DFT results

| formula | space group | case | theory | result |
|---|---|---|---|---|
| Nb8Ge | Fmmm | - | PBEsol | B0 182 GPa |
| LiNaPb2Br4Cl2 | P1 | - | r²SCAN | harmonic mean of the directional hole effective masses 1.280 m0; ΔH_mix relative to LiNaPb2Cl6 (R3) and LiNaPb2Br6 (R3) 4.928 meV atom⁻¹ |
| Sc3Cu2Zn3 | P-62m | neutral interstitial He atom (He_i), 24-atom host supercell | r²SCAN | greatest distance moved by any host atom 0.545 Å |
| K2LiAgSe2 | P-4m2 | - | PET-MAD-S 1.6 (machine-learned potential) | B0 27 GPa |